With DFT-HSE06, we obtain for MgZnIn (P-6m2) a calculated band gap of 0.0 eV.

With DFT-PBEsol, we obtain for the (110) surface of Ge2STe (P21/m) (16.4 Å film) a calculated band gap of 0.3 eV.

With DFT-HSE06, we obtain for C15 NbCr2 a calculated band gap of 0.0 eV.

With DFT-PBEsol, we obtain for SrAlO3 (Pm-3m) a calculated band gap of 0.0 eV.

Calculations on the (010) surface of YO2 (C2/m) (9.3 Å film) with DFT-HSE06 yield a calculated band gap of 3.8 eV.

With DFT-HSE06, we obtain for the (11-20) surface of PdNiIn2Bi (P3m1) (4.5 Å film) a calculated band gap of 0.0 eV.

With r2SCAN+D3(BJ), we obtain for a (010) film of Al2BAs3 (about 11 Å thick (on the ordered crystal's own axes)) a calculated band gap of 0.8 eV.

With HISS, we obtain for the (10-10) surface of Hf3Au2CuAl3 (P-62m) (5.8 Å film) a calculated band gap of 0.0 eV.

Calculations on Zr2SeTe2S (Cm) with rVV10 yield a calculated band gap of 0.0 eV.

With DFT-HSE06, we obtain for the (11-20) surface of In5N4P (R3m) (5.4 Å film) a calculated band gap of 1.0 eV.

Calculations on a (110) film of Sr4Mg3Ag (about 11 Å thick (on the ordered crystal's own axes), with Eu for the outermost Sr) with DFT-HSE06 yield a calculated band gap of 0.0 eV.

Calculations on the (001) surface of RuAl12 (Im-3) (11.2 Å film) with DFT-r2SCAN yield a calculated band gap of 0.0 eV.